Simulation summary

Calculations on orthorhombic Pca2_1 HfO2 with Al and Y on 3.12% and 3.12% of the cation sites and compensating V_O on 1.56% of the O sites (cell and ions relaxed to zero stress, single Hf30AlYO63 SQS cell, single-domain state, 1 along the long axis, 3 along P measured from the fluorite phase) with r2SCAN+rVV10 (remark: not checked against measurements) yield a piezoelectric tensor component e33 of -1.42 C/m², a piezoelectric tensor component e31 of -1.69 C/m², a piezoelectric tensor component e32 of -1.40 C/m², a piezoelectric tensor component e15 of -0.23 C/m² and a piezoelectric tensor component e24 of 0.66 C/m².
Calculations on a Si atom (in C2H6Si; bonded to 2 C, and to 2 Pt of the surface) of the adsorbed product of the step SiMe3* → SiMe2* + Me* (earlier: SiMe3(NMe2) dissociates at its bond to NMe2) on bare (111)-oriented platinum surface (adsorption density 0.94 nm⁻²) with RPBE ΔSCF on r2SCAN+rVV10 geometries (remark: not checked against measurements; the program warned about the relaxation's electronic state; the product may have lower forms) yield a core-level Si 2p3/2 binding-energy shift (relative to Si bonded to N and 3 C in gaseous SiMe3(NMe2), after adding the adsorbate-free surface's work function) of -0.76 eV.
Calculations on the band of the O-H stretch of weakly hydrogen-bonded OH bonded to Si (the higher in wavenumber of 2 such; 2 modes per cell) at the reacting site before the step O-H* + HfCp(NMe2)3 → O-Hf(C5H5)(NMe2)2* + HNMe2 on α-cristobalite SiO2(101) with 4.9 single silanols per nm² (1.6 nm² cell) with GGA-PBEsol yield an average bond length for the stretching mode of 0.979 Å.
Calculations on the reaction Si-N + HCl → Si-Cl + H-N of one molecule with one Si-N bond in Si2N2O in the amorphous state (for a single 1.72 Å bond selected for its low transition-state energy, attacked Si coordinated by 1 O and 3 N, leaving N by 3 Si at 87° and 122° to that bond) with r2SCAN+rVV10 (remark: a learned potential made the glass) yield a ZPE correction to the energy of the reactant complex (relative to the isolated molecule and pristine glass) of 0.07 eV.
Calculations on the aqueous reaction of H2SO5 with GeH2(OH)-GeH3 (a model cluster for germanium) that oxidizes the Ge–Ge bond (stepwise oxidation mechanism, with 3 additional explicit waters, etchant as a preformed complex at 1 M) with ωB97M-V/SMD//B3LYP-D4 (remark: this method missed its lab check; the change with temperature is unreliable; B3LYP-D4 and ωB97M-V disagree, so the saddle may be misplaced; probably too high, as this functional overestimates saddles with a long O-O bond; ωB97M-V's barriers for Ge and SiGe are far above those from measured etch rates) yield a maximum Gibbs energy rise from the reactants or any minimum to a later transition state at 80 °C of 125.4 kJ mol⁻¹, a log10 k (Eyring, per bond, k in s⁻¹, 80 °C, 1 M preassociated etchant) of -5.7, a maximum Gibbs energy rise from the reactants or any minimum to a later transition state at 130 °C of 133.7 kJ mol⁻¹ and a log10 k (Eyring, per bond, k in s⁻¹, 130 °C, 1 M preassociated etchant) of -4.4.
Calculations on a C_N-Ga_Al pair in aluminum nitride (AlN) (spin-1 center in the +1 charge state, symmetry close to C1) with PBEsol on HSE06 geometries (remark: such values missed their lab check; not corrected for spin contamination; values under 150 MHz may be the supercell's) yield an electron spin dipole-dipole part of the fine-structure parameter D of 10762 MHz and a magnitude of the spin-spin contribution to the fine-structure parameter E of 113 MHz.
Calculations on Si3H8* → SiH3SiHSiH3* + H* on Cl-precovered, Si-terminated CoSi2(111) (9.0 Cl/nm²) (lateral cell area: 1.12 nm²) with RPBE//rev-vdW-DF2 (remark: not checked against measurements; the surface itself rearranges; the layer rearranges into a higher form than its reference, and a lower one may exist; may include a further rebuilding of the surface) yield a reaction energy relative to isolated adsorbed species, without coadsorbate interactions of 2.65 eV.
With LAK + Landauer transport, we obtain for scandium at the symmetric [-111] tilt boundary Σ13 (431) of bcc molybdenum (substitutional at Mo site, 3.95 solute atoms/nm²) (remark: the same calculation in r2SCAN missed its lab check on pure metals' clean boundaries; may not be converged) an impurity-induced excess boundary resistance (resistance × area) of 0.118 fΩ m², an AR of 0.981 fΩ m², an electron reflection coefficient R (mean) of 52.8 % and an area-normalized Landauer conductance of 0.5378 ×10¹⁵ S/m².
With r2SCAN+rVV10 with HSE06 band edges, we obtain for Co on Mg's site in MgZnSe2 (P-4m2) (an ordered alloy, in the growth that favours it most, with chemical potentials relative to the elements of 0 eV for Co and -2.31 eV for Mg) (remark: the defect may not keep this charge in a larger cell; not checked against measurements) an E_form at the VBM (q = +2) of 0.17 eV.
Calculations on a Sn_Ge-V_Si pair in zincblende SiGe (ordered alloy, ground-state structure in each charge state) with DD-r2SCAN (remark: the spin is unsure; not checked against measurements) yield a transition level ε(0/-) measured from the VBM of 0.46 eV, a ∂(ε(0/-1) − E_VBM)/∂P of -10 meV/GPa and a rate of change with pressure of E_C − E_T for the (0/-1) level of -7 meV/GPa.
With LAK with a full core hole on r2SCAN geometries, we obtain for an O atom (of a hydroxyl; neighbours Ga at 1.84 Å (which has 4 O), Ga at 1.89 Å (5 O); H at 1.044 Å; 1.04 Å from the defect) at interstitial H (charge +1; as a hydroxyl; nearest metals Ga at 2.3 Å, Ga at 2.4 Å, Zn at 2.4 Å, Ga at 2.7 Å and Ga at 2.8 Å) in amorphous gallium-zinc oxide (5:1 Ga:Zn) (broadening of 1 eV, energy axis shifted so the ZnO peak matches experiment) (remark: not checked against measurements; a learned potential made the glass) an oxygen K-edge photoabsorption cross section at peak 1 of 2 of 1.37 Mb and an O K-edge XAS intensity at the top of peak 2 of 2 (as a cross section) of 1.22 Mb.
With r2SCAN+rVV10, we obtain for the band of the rock of CH3 bonded to C (mixed with the skeletal bend at CH bonded to two C and O; the 4th highest in wavenumber of 4 such; one mode per cell) at the reacting site after the step AlMe2(OiPr) → AlMe(OiPr)* + Me* on Ru(0001) with no preadsorbed species (A_cell = 1.0 nm²) (remark: the product may have lower forms) a band composition (share of the assigned motion) of 48 %.
With r2SCAN+rVV10, we obtain for one Ta adatom on strained Au(111) (ε_xx = ε_yy = +1.5%) a shortest adatom–Au bond length at the saddle point of the hop with the lowest activation energy of 2.48 Å, an adatom height at the transition state of the easiest hop, relative to the clean surface's outermost atom of 1.54 Å, a Bader charge at the transition state of the lowest-barrier hop of 1.32 e and a magnitude of the adatom's Hirshfeld spin moment at the transition state of the lowest-barrier hop of 0.98 Bohr magnetons.
Calculations on Se_N in InAl7N8 (Cm) (atomically ordered alloy, substitution at the 2a Wyckoff site, 4 neighbouring Al atoms, average site–Al distance 1.94 Å) with HSE yield a shortest Se–Al bond length, q = +1 of 2.33 Å and a magnitude of the Se displacement from its lattice site for defect charge +1 of 0.12 Å.
With HSE06 on r2SCAN geometries, we obtain for a Ga atom (bonded to 4 O; 2.76 Å from the defect) at an O vacancy holding one H (charge +1; as H on metal; the missing O was bonded to 3 Ga; nearest metals Ga at 1.8 Å, Ga at 1.9 Å, Ga at 2.8 Å, Ga at 3.5 Å and Ga at 3.7 Å) in amorphous gallium-zinc oxide (2:1 Ga:Zn) (remark: such values missed their lab check; a learned potential made the glass; includes a lasting rearrangement of the glass) a C_Q (e²qQ/h) of ⁷¹Ga of 15.1 MHz.
With RPBE//r2SCAN+rVV10, we obtain for the reaction SiH3Cl(g) → SiH2Cl* + H* (dissociative adsorption; SiH2Cl goes to the Ge rest atom and H to the Ge adatom) at an adatom and the nearest rest atom (bare Ge and bare Ge) on clean (111) surface of germanium in its 2×2 adatom reconstruction (lateral cell area of 1.66 nm²) (remark: not checked against measurements) a reactant adsorption energy (negative if bound) of 0.19 eV, an E(product) − E(separated reactants) of 0.67 eV and a reaction energy relative to the separated reactants, product at the best site found of -0.31 eV.
Calculations on the reaction Ir(C2H4)2(Cp)* → Ir(C2H4)(Cp)* + C2H4* on Ir(111) precovered with 1.2 (Cp) per nm² (lateral cell area: 1.61 nm²) with harmonic transition-state theory on RPBE//rev-vdW-DF2 (remark: no saddle was found on the path; may be too fast, as any rise to the separated fragments isn't counted; the reactant is unbound in this method, so this means little) yield a log10 of the forward rate constant in s⁻¹ at 200 °C of -1.7, a log10 of the forward rate constant in s⁻¹ at 300 °C of 1.5 and a log10 of the forward rate constant in s⁻¹ at 400 °C of 3.7.
With r2SCAN on HSE06 geometries, we obtain for a N_O-V_In pair in bixbyite indium oxide (Ia-3) (Q = 0, S = 1, In site, CN 6, avg. d(In–O) = 2.19 Å, ~C1) a sum of In atomic spin populations of 0.09 electrons, a sum of N atomic spin populations of 1.19 electrons and a sum of O atomic spin populations of 0.73 electrons.
Calculations on an H atom (neighbours Ga at 1.56 Å (which has 3 O); nearest O at 2.69 and 2.71 Å) at an O vacancy holding one H (charge +1; as H on metal; the missing O was bonded to 3 Ga; nearest metals Ga at 1.6 Å, Ga at 2.8 Å, Ga at 2.9 Å, In at 3.1 Å and Ga at 3.5 Å) in amorphous indium-gallium oxide (1:2 In:Ga) with r²SCAN (remark: such values missed their lab check, which had only other elements; a learned potential made the glass) yield a ²H quadrupolar coupling constant (C_Q) of 0.078 MHz and an EFG tensor asymmetry of 0.10.
With DD-PBE0 on HSE06 geometries, we obtain for W_Hf in ferroelectric orthorhombic hafnium oxide (charge 0, spin 1, about C1 symmetry, nucleus: O with 1 W at 2.04 Å and 2 Hf at 2.13 to 2.14 Å, 2.04 Å from the atom with the most spin) (remark: the electron may be partly the host's own) a ¹⁷O Fermi contact term of 1.89 MHz, an anisotropic ¹⁷O hyperfine coupling constant b (A∥ = a + 2b) of 2.44 MHz, an e²qQ/h for ¹⁷O of 2.92 MHz and a spin density integrated over the atom's Voronoi cell of 0.078 electrons.
Calculations on scission of surface-bound WO(C6H6) into surface-bound WO and C6H6 on W(110) with r2SCAN+rVV10//rev-vdW-DF2 (remark: this method puts whole depositions too far uphill; an adsorbate's ring lies on the surface, and has nearly left its metal) yield a reaction energy relative to isolated adsorbed species, without coadsorbate interactions of 0.59 eV.
With binary-encounter-Bethe (BEB) theory on G0W0 levels//ωB97X-D3(BJ), we obtain for gaseous RuOI (name: iodooxoruthenium) (remark: not checked against measurements; a ground state's spin is unsure) a Maxwell-averaged electron ionisation rate coefficient ⟨σv⟩ at T_e = 2 eV of 6.2e-16 m³/s, a Maxwell-averaged electron ionisation rate coefficient ⟨σv⟩ at T_e = 3 eV of 4.3e-15 m³/s, a Maxwell-averaged electron ionisation rate coefficient ⟨σv⟩ at T_e = 5 eV of 2.4e-14 m³/s and a Maxwell-averaged electron ionisation rate coefficient ⟨σv⟩ at T_e = 10 eV of 1e-13 m³/s.
Calculations on As on Si's site next to Ti on Si's site in 4H-SiC (P63mc) (in its lowest form at each charge) with r²SCAN (remark: not checked against measurements) yield a minimum principal component of the elastic dipole tensor for q = 0 (positive = expansive) of 9.0 eV, a middle principal value of the elastic dipole tensor P_ij at q = 0 (positive = expands the crystal) of 13.8 eV and a largest eigenvalue of the defect force-dipole tensor at charge 0 (positive when the defect expands the lattice) of 15.9 eV.
With r2SCAN ΔSCF, we obtain for interstitial Ru in wurtzite GaN (P63mc) (charge 0, atom: Ga with 3 N at 1.89 to 2.16 Å and 1 Ru at 2.25 Å, 2.2 Å from the defect) (remark: such values missed their lab check, which had only other elements; the ground state's spin is unsure) a Ga 2p core-level shift relative to the perfect crystal of -0.19 eV, a Ga 2p initial-state CLS vs. defect-free bulk of 0.19 eV and a final-state contribution to the Ga 2p core-level shift relative to the perfect crystal of -0.38 eV.
Calculations on a-In–Ga–Zn–O with cation ratio In:Ga:Zn = 1:1:4 (defect-free) with HSE06 on r2SCAN geometries (remark: such values missed their lab check; a learned potential made the glass) yield a per-sample mean magnitude of the ¹⁷O nuclear quadrupole coupling constant C_Q, averaged across 6 quenched samples of 3.20 MHz, a site-averaged absolute NQCC (C_Q) of O-17, minimum among 6 quenched structures of 3.09 MHz, a site-averaged absolute NQCC (C_Q) of O-17, maximum among 6 quenched structures of 3.32 MHz, a 1σ scatter of the mean absolute C_Q = e²qQ/h of ¹⁷O over 6 quenched samples of 0.08 MHz, a mean magnitude of the ⁶⁷Zn nuclear quadrupole coupling constant C_Q, averaged over 6 quenched samples of 20.6 MHz and a mean size of the quadrupole coupling C_Q of ⁶⁷Zn, lowest of 6 quenched samples of 18.8 MHz.
Calculations on an ordered monolayer of the thiol C7H8S (R-SH → RS* + ½ H2, R = benzyl) on unmodified RuAl (110) surface (grafting density 3.99 molecules/nm², 2 per simulation cell) with BEEF-vdW on rev-vdW-DF2 geometries (remark: not checked against measurements; r2SCAN+rVV10's magnetism here may be an artefact) yield an energy change per molecule on reaction of the gas with the uncoated surface (negative if energy is released) of -2.08 eV and a work function of the bare surface of 4.91 eV.
Calculations on an additional Ge atom in carbon-doped oxide (SiCOH) with one methyl per Si atom (q = +2, midgap Fermi level, mean over the most stable site in each supercell) with r2SCAN+rVV10 on r2SCAN geometries (remark: not checked against measurements; the glass is a bond-switching model) yield a solution energy relative to bulk Ge of 4.74 eV and an E_sol (ref. free Ge atom) of 0.69 eV.
With HSE, we obtain for a Ga_Hf-N_O pair in HZO (HfZrO4) (Pc) (polar orthorhombic phase, Hf and Zr in alternate (001) planes, charge +1, spin 1/2, on the O site with 2 Hf and 1 Zr at a mean 2.11 Å, about C1 symmetry, nucleus: O with 2 Zr at 1.97 to 2.04 Å, 2.79 Å from the atom with the most spin) a ¹⁷O Fermi contact term of -5.54 MHz, an anisotropic ¹⁷O hyperfine coupling constant b (A∥ = a + 2b) of -3.15 MHz, an e²qQ/h for ¹⁷O of -1.04 MHz, an asymmetry parameter of the electric-field-gradient (EFG) tensor of 0.79, a spin density integrated over the atom's Voronoi cell of 0.017 electrons and a s-orbital spin population in the atom's PAW sphere of 0.001 electrons.
Calculations on Ga on As's site next to Ga on As's site in zinc-blende GaAs (F-43m) (charge -1, spin 1/2, about C1 symmetry, nucleus: Ga with 3 As at 2.45 Å and 1 Ga at 2.55 Å, 2.55 Å from the atom with the most spin) with HSE (remark: sensitive to the k-mesh; the isotropic part lacks core polarization) yield a ⁶⁹Ga principal hyperfine coupling constant (smallest in magnitude) of 207 MHz, an intermediate-magnitude principal value of the ⁶⁹Ga hyperfine tensor of 209 MHz and a largest-magnitude principal value of the ⁶⁹Ga hyperfine tensor of 392 MHz.
With r²SCAN, we obtain for zinc-blende-type GaN alloyed with Sr and Ti at cation fractions of 4.17% and 4.17%, respectively (zero external stress, random alloy modelled by one Ga44Sr2Ti2N48 SQS) (remark: not checked against measurements) an E − E_wz of 35.4 meV per formula unit.
With CCSD(T)//ωB97X-D3(BJ), we obtain for the gas-phase dipolar dissociation e⁻ + W(CO)3(PH3) → W(CO)2(PH3)⁻ + CO⁺ + e⁻ (remark: not checked against measurements) a thermochemical onset at 0 K of 14.66 eV.
With PW6B95-D3(BJ)//ωB97X-D3(BJ), we obtain for the gas-phase reaction Si(CH3)3(OCH3) + SiCl(OSiH3)3 → SiCl(CH3)3 + Si(OCH3)(OSiH3)3 (second reactant: a molecular model of a chloride; surface modeled: silica) (remark: not checked against measurements; part of the path wasn't followed, so the barrier may be higher; a lower saddle may exist) an activation enthalpy ΔH‡ at 298 K for the singlet pathway from isolated reactants of 93.1 kJ mol⁻¹.